First-principles data

tetragonal MoPd$_6$Zn (P4/mmm, no. 123), W-on-Mo substitution (W$_{Mo}$), substitution level 1/4 by HSE06 → electronic density of states near the Fermi level (within about 0.4 eV) 0.292 states/eV per atom
CaGeO3 (C2/c), (001) surface, 10.7 Å film by LDA (remark: doubtful: it includes the strain energy of another functional's geometry) → surface energy 0.94 J/m2
monoclinic NbV$_3$O$_8$ (Pm, no. 6), neutral vanadium vacancy (Vac$_{V}$) (site 1 of 3), vs. pure elements, 24 atoms/cell by PBEsol → ΔE$_f$ 3.25 eV
PdNiTe (Pnma), (010) surface, 7.5 Å film by r2SCAN → average nearest-neighbor distance 2.517 Å, film thickness measured between the outermost atomic centers 6.416 Å, smallest interatomic separation 2.451 Å
trigonal CdGa$_2$HfO$_6$(11$\bar{2}$0) (P$\bar{3}$m1, no. 164), 3.4 Å thin film by HSE06 → average nearest-neighbor distance 1.911 Å, film thickness measured between the outermost atomic centers 2.342 Å, smallest interatomic separation 1.786 Å
trigonal Mg$_2$Pd$_4$In$_3$ (P$\bar{3}$m1, no. 164), neutral In vacancy (V$_{In}$) (14-fold site), supercell size: 36 atoms by r²SCAN+SOC → electronic density of states near the Fermi level (within about 0.4 eV) 0.354 states/eV per atom
orthorhombic gold difluoride (Cmce, no. 64), two-dimensional crystal, N = 4 layers by r²SCAN+D3(BJ) (remark: doubtful: the k-mesh, or the interpolation on it, may be too coarse) → electronic density of states near the Fermi level (within about 0.2 eV) 0.377 states/eV per atom
TiMnAl2 (P4/mmm) by PBEsol → electronic density of states near the Fermi level (within about 0.4 eV) 0.747 states/eV per atom, spin polarization near the Fermi level -19.75 %, maximum local spin moment 2.293 μ_B
Sr2CaP2O8 (R-3m) by r²SCAN0 → computed band gap 8.63 eV
SrHOI (Pnma) by r²SCAN+D3(BJ) → heat of formation -2.17 eV per atom
A15 triniobium aluminide (Pm$\bar{3}$n, no. 223), Ru-on-Nb substitution (Ru$_{Nb}$), substitution level 1/24 by r²SCAN+SOC → substitution energy E$_{sub}$ -0.85 eV
Ta$_2$WMo$_6$, (100)-oriented slab, about 12 Å thick, orientation given in the ordered crystal's axes, with cobalt in place of the outermost molybdenum by PBEsol → average nearest-neighbor distance 2.563 Å, thickness excluding van der Waals radii 10.54 Å, shortest interatomic distance between a substituted site and the remainder of the film 2.281 Å
tetragonal Mn$_5$NiS$_8$ (I$\bar{4}$m2, no. 119), Fe-on-Mn substitution (Fe$_{Mn}$) (4-fold site), substitution level 1/10 by vdW-DF-cx → electronic density of states near the Fermi level (within about 0.4 eV) 0.588 states/eV per atom, spin polarization near the Fermi level -17.22 %, total spin magnetic moment of the cell 12.45 μ_B, maximum local spin moment 3.244 μ_B
Sc2Hf2Co3 (R-3m), Nb substituting for Sc, 1 in 8 by PBEsol → substitution energy E$_{sub}$ 0.78 eV
monoclinic AgCdAlTe$_3$(010) (Cm, no. 8), 6.6 Å thin film by HSE06 → computed band gap 1.88 eV
trigonal GaGeSb (P$\bar{3}$m1, no. 164), neutral Ge vacancy (V$_{Ge}$), vs. pure elements, 24 atoms/cell by rVV10 (remark: doubtful: it includes the strain energy of another functional's geometry) → ΔE$_f$ 0.83 eV